crystal	space group	method	N_4d(E_F) of Y in states/(eV·Y atom)	N_4d(E_F) of Pd in states/(eV·Pd atom)	N_2p(E_F) of O in states/(eV·O atom)
NaYPd6O8	Pm-3	r²SCAN	0.004	0.28	0.053